DFT results

We ran DFT-r2SCAN on ScIr3B2 (space group P6/mmm) and found that its energy of formation is -0.69 eV per atom.
We ran DFT-PBE on Sn3WO6 (space group R3) and found that its energy of formation is -1.45 eV per atom.
We ran r2SCAN+D4 on Bi2Po3 (space group P-3m1) and found that its energy of formation is -0.15 eV per atom.
We ran r2SCAN+rVV10 on Tl2IBr (space group Fm-3m) and found that its energy of formation is -0.82 eV per atom.
We ran DFT-r2SCAN on BaSr2 (space group Immm) and found that its energy of formation is 0.01 eV per atom.
We ran r2SCAN+rVV10 on NbW2Te3 (space group P21/m) and found that its energy of formation is -0.11 eV per atom.
When LuIn5P6S24 (space group P-4) (NM calculation) is calculated with r2SCAN+rVV10, the energy of formation is -0.57 eV per atom.
We ran DFT-r2SCAN on TiNb2Ga (space group P42/mmc) and found that its energy of formation is -0.27 eV per atom.
When NaHTeO3 (space group P-1) is calculated with DFT-HSE06, the energy of formation is -1.20 eV per atom.
When Li3VO3 (space group R3m) is calculated with DFT-r2SCAN, the energy of formation is -2.20 eV per atom.
We ran DFT-r2SCAN on YAcSe2 (space group R3m) and found that its energy of formation is -2.04 eV per atom.
We ran DFT-r2SCAN on Ti2NH (space group P3m1) and found that its energy of formation is -1.31 eV per atom.